Hf3Cu2Al7 (space group R-3m) by r²SCAN => average interband dielectric loss factor ε″ over the 800–2500 nm band 43